DFT results

## acac adsorbed on Si-terminated CoSi2(111), acac: acetylacetonate
optB88-vdW//rev-vdW-DF2 results
remark: the same calculation in rev-vdW-DF2 missed its lab check
formation energy relative to CH4(g), H2O(g) and H2(g): 4.12 eV

## interstitial O2 in a-In2O3, at a site next to a void, relaxing in charge state 0 to triplet O2 with one O not bonded to any metal and the other bonded to In at 2.62 Å, Fermi level at the CBM, relative to O2 gas
HSE06 results
remark: a learned potential made the glass; not checked against measurements, and a related check on crystals missed; without dispersion; one site in one model
formation energy at charge 0: 1.40 eV
formation energy at charge -1: 1.40 eV
formation energy at charge -2: 0.88 eV